DFT results

Au$_{4}$GaSn (C2/m)
functional: DFT (r2SCAN)
density of states at the Fermi energy: 0.38 per eV per atom